When a neutral vacancy on the C sublattice (VC) (site 4 of 4) in Ge7SiC4 in P3m1, no. 156 (36-atom cell, from the pure elements) is calculated with BEEF-vdW (remark: doubtful: it includes the strain energy of another functional's geometry), the E_f is 0.57 eV.

When a neutral vacancy on the As sublattice (VAs) (site 5 of 5) in Mo4P3As5 in Cm, no. 8 (36-atom cell, from the pure elements) is calculated with PBEsol, the E_f is 2.20 eV.

When a neutral vacancy on the Al sublattice (VAl) (next to 8 Al and 4 Cu) in Al7Cu in P1, no. 1 (32-atom cell, Al-rich) is calculated with HSE06 (remark: doubtful: it includes the strain energy of another functional's geometry), the E_f is 0.54 eV.

When a neutral vacancy on the Mn sublattice (v_Mn) (next to 6 Mn, 4 Ta and 4 V) in Mn3V2Ta in P4/mmm, no. 123 (24-atom cell, from the pure elements) is calculated with HSE06 (remark: doubtful: it includes the strain energy of another functional's geometry), the E_f is 1.41 eV.

We ran r²SCAN+SOC on the neutral Cu interstitial (Cu_i) in Sn3CdSe4 in R-3m, no. 166 (32-atom cell, from the pure elements) (remark: doubtful: it includes the strain energy of another functional's geometry) and found that its E_f is 1.16 eV.

When a neutral Ta vacancy (site 2 of 2) in LaAlTa2O8 in Cm (48-atom cell, from the pure elements) is calculated with LDA (remark: doubtful: it includes the strain energy of another functional's geometry), the E_f is 14.29 eV.

We ran LDA on a neutral S vacancy in AlPSSe3 in P1 (36-atom cell, from the pure elements) (remark: doubtful: it includes the strain energy of another functional's geometry) and found that its E_f is 1.97 eV.

When a neutral Ru vacancy (site 1 of 4) in Nb2Ru7Al5 in P2/m (28-atom cell, from the pure elements) is calculated with r2SCAN, the E_f is 1.96 eV.

When a neutral vacancy on the Ni sublattice (VNi) (4-fold site) in Ga4Ni3RuY2 in P-4m2, no. 115 (30-atom cell, from the pure elements) is calculated with optB88-vdW (remark: doubtful: it includes the strain energy of another functional's geometry), the E_f is 1.22 eV.

We ran r2SCAN on a neutral vacancy on the Au sublattice (VAu) in AuInAs2 in C2/m, no. 12 (36-atom cell, from the pure elements) and found that its E_f is 1.41 eV.

When the neutral C interstitial (C_i) in Bi3Ca9N2 in P-3m1, no. 164 (28-atom cell, from the pure elements) is calculated with BLYP (remark: doubtful: it includes the strain energy of another functional's geometry), the E_f is -1.21 eV.

When a neutral vacancy on the Si sublattice (VSi) in AlB2-type ThSi2 (24-atom cell, Si-rich) is calculated with r²SCAN+SOC (remark: doubtful: it includes the strain energy of another functional's geometry), the E_f is 0.23 eV.

When a neutral Sc vacancy in Sc2PAs in P63/mmc (32-atom cell, from the pure elements) is calculated with BEEF-vdW (remark: doubtful: it includes the strain energy of another functional's geometry), the E_f is 5.31 eV.

We ran r2SCAN on a neutral vacancy on the P sublattice (VP) (site 1 of 3) in In4P3Sb in P1, no. 1 (32-atom cell, from the pure elements) and found that its E_f is 2.76 eV.

When a neutral vacancy on the vanadium sublattice (v_V) in Zn6CuV in P4/mmm, no. 123 (32-atom cell, from the pure elements) is calculated with MACE-MPA-0 (machine-learned potential) (remark: doubtful: it relaxed to a cell whose proportions differ from the given one's by over 8%), the E_f is 0.21 eV.

When a neutral vacancy on the As sublattice (VAs) (site 4 of 4) in AlIn4PAs4 in Cm, no. 8 (30-atom cell, from the pure elements) is calculated with LDA (remark: doubtful: it includes the strain energy of another functional's geometry), the E_f is 2.84 eV.

We ran r2SCAN on a neutral vacancy on the Se sublattice (VSe) (next to 3 Ag and 1 Sn) in SnAg2Se3 in Cm, no. 8 (36-atom cell, from the pure elements) and found that its E_f is 1.12 eV.

When a neutral Sc vacancy (next to 6 Al, 2 Ir and 6 Sc) in Sc4IrAl3 in Pmmm (32-atom cell, from the pure elements) is calculated with PBEsol, the E_f is 1.86 eV.

When a neutral Ru vacancy (8-fold site) in Nb2Ru3Al in P4/mmm (24-atom cell, from the pure elements) is calculated with r²SCAN+D3(BJ)-ATM+SOC (remark: doubtful: it includes the strain energy of another functional's geometry), the E_f is 1.39 eV.

We ran LDA on a neutral vacancy on the As sublattice (VAs) (site 1 of 4) in AlGa6As4Sb3 in Cm, no. 8 (42-atom cell, from the pure elements) (remark: doubtful: it includes the strain energy of another functional's geometry) and found that its E_f is 2.82 eV.

We ran PBEsol on a neutral vacancy on the I sublattice (VI) (next to 1 Cs, 3 In and 2 Tl) in In2TlCsI4 in P2/m, no. 10 (32-atom cell, from the pure elements) and found that its E_f is 2.76 eV.

We ran r²SCAN+rVV10 on a neutral Se vacancy (site 2 of 4) in TaW2MoSe8 in P-6m2 (36-atom cell, from the pure elements) and found that its E_f is 3.50 eV.

We ran r²SCAN+SOC on a neutral vacancy on the La sublattice (VLa) (next to 6 Te) in La3Te2S in P-3m1, no. 164 (24-atom cell, from the pure elements) (remark: doubtful: it includes the strain energy of another functional's geometry) and found that its E_f is 1.37 eV.

When a neutral vacancy on the As sublattice (VAs) (site 1 of 3) in Y6PAs5 in C2/m, no. 12 (36-atom cell, from the pure elements) is calculated with HSE06 (remark: doubtful: it includes the strain energy of another functional's geometry), the E_f is 3.52 eV.